Simulation summary

We ran the study of a defect (r2SCAN+rVV10, against HSE06's band edges) on iron on the platinum site in CdI2-type platinic oxide and found that its formation energy of the defect with the Fermi level at mid-gap, under growth conditions that favour it is 0.96 eV. We ran r²SCAN on trigonal Sc9In3O2 (#164) and found that its ΔHf is -1.25 eV per atom. When triclinic Ca16Cr15VO48 (#2) is calculated with r2SCAN+U, the shear modulus is 107 GPa and the Young's modulus (Y) is 270 GPa. We ran r2SCAN+rVV10 on orthorhombic Cs2AgVS4 (#70) and found that its ΔHf is -1.17 eV per atom. We ran r2SCAN+rVV10 on monoclinic NaSrSnNbO6 (#4) and found that its total magnetic moment per atom is 0.00 μB/atom. When tetragonal CeNi2Sn2(110) surface (#129) is calculated with r²SCAN, the γ_surf is 1.36 J/m². When monoclinic In31CrTe16S32 (#8) is calculated with r2SCAN+rVV10, the ΔHf is -0.61 eV per atom. When wolframite indium orthotantalate(010) surface (against: water) is calculated with band alignment (HSE06, as a correction to r2SCAN), the energy difference EC − E(H⁺/H₂) at pH 7 (HSE06, vacuum scale) is 1.37 eV, the E(O₂/H₂O) − EV (HSE06, pH 7) is 2.73 eV and the lower of the HSE06 driving forces for hydrogen and oxygen evolution at pH 7 is 1.37 eV. When monoclinic Nb4Pt (#12) is calculated with r²SCAN, the cell volume per atom is 17.2 A^3/atom. When orthorhombic Sr2Pd(101) surface (#62) (slab: large) is calculated with RPBE (remark: relaxed again to a c axis 13% longer than its try's), the Ead of O using RPBE is -2.19 eV. We ran the study of doping limits (r2SCAN+rVV10, against HSE06's band edges) on monoclinic AgHg2InS4 (#8) and found that its depth of the n-type pinning level below the bottom of the conduction band is -0.12 eV and its EF − EV at the p-type doping limit is 0.51 eV. We ran r2SCAN+rVV10 on rhombohedral gallium sesquitelluride (#167) and found that its cell volume per atom is 27.5 A^3/atom. When trigonal K4Zr5O12(10-11) surface (#164) is calculated with HSE06, as a correction to r2SCAN+rVV10 (remark: edges about 0.7 eV higher on a face of like energy), the ionisation energy calculated with HSE06 is 6.33 eV and the EA (HSE06, most stable surface) is 1.72 eV. We ran r²SCAN on Ti6ON2 (P-31m) and found that its cell volume per atom is 12.3 A^3/atom. We ran r2SCAN+rVV10 on monoclinic Y6Bi5Te (#12) and found that its shear modulus is 38 GPa and its Young's modulus (Y) is 95 GPa. We ran r²SCAN on Zr36B18PN18 (Pm) (no spin) and found that its calculated band gap is 0.00 eV. We ran r²SCAN on orthorhombic Cd2ZnO3 (#44) and found that its calculated density is 6.40 g cm⁻³, its E_hull (compound itself excluded from the hull) is 77 meV atom⁻¹ and its cohesive energy is 3.33 eV per atom. We ran GGA-PBEsol on a dilute H solute in TiMoC2 (R-3m) and found that its E_sol(H_C) is -0.99 eV, its heat of solution of hydrogen on the carbon sublattice at the solubility limit is -0.61 eV and its ΔV per H-for-C substitution is -0.4 Å3. When LiPb7Sn8Te16 (Cm) is calculated with HSEsol, the cell volume per atom is 31.6 A^3/atom. When a (110) slab of vacancy-ordered double perovskite rubidium hexabromopalladate(IV) is calculated with r2SCAN+rVV10, the γ_surf is 0.23 J/m². When rhombohedral sodium metathioborate (#167) is calculated with r2SCAN+rVV10, the total magnetic moment per atom is 0.00 μB/atom. We ran r²SCAN on Mg2HfTa3N6 (P63/mcm) and found that its ΔHf is -1.52 eV per atom. When cubic MgSi23 (#223) is calculated with r²SCAN, the calculated band gap is 0.00 eV. When monoclinic Gd24BiGa7O48 (#8) is calculated with r²SCAN, the cell volume per atom is 14.0 A^3/atom. We ran r2SCAN+rVV10 on the (110) surface of K2CuP (Cmcm) and found that its γ_surf is 0.50 J/m². We ran HSE on chalcopyrite copper indium ditelluride and found that its calculated direct band gap is 1.02 eV. Experiment gives it a band gap of 0.95 eV (chalcopyrite, 298 K). We ran r2SCAN+U on LuCuO3 (Pnma) and found that its calculated band gap is 0.55 eV. When triclinic (C6H13N2)(H2AsO4)·H2O (#2) is calculated with r2SCAN+rVV10, the B0 is 18 GPa. We ran r²SCAN on orthorhombic Fe5Co6Ge (#71) and found that its calculated density is 8.46 g cm⁻³, its E_hull (compound itself excluded from the hull) is 5 meV atom⁻¹, its cohesive energy is 4.84 eV per atom and its density of states at the Fermi energy is 0.26 per eV per atom. We ran r2SCAN+rVV10 on tetragonal tungstia (#129) and found that its calculated density is 6.96 g cm⁻³, its E_hull (compound itself excluded from the hull) is 18 meV atom⁻¹ and its cohesive energy is 6.55 eV per atom. Experimentally, WO3 (P21/c) has a cohesive energy of 2439.8 kJ/mol (atomisation enthalpy at 298 K). Experimentally, WO3 (monoclinic, P21/c) has a density of 7.2 g/cm³. We ran r2SCAN+U on triclinic BiFe7(PO4)8 (#1) and found that its B0 is 8 GPa. When monoclinic SmTiO3Cl(001) surface (#12) is calculated with r²SCAN, the γ_surf is 0.35 J/m².